First-principles data

hexagonal CaZn2 [P6_3/mmc]
functional: r2SCAN
incompressibility: 54 GPa

MnAl2SeS3 [P1]
functional: r2SCAN
incompressibility: 44 GPa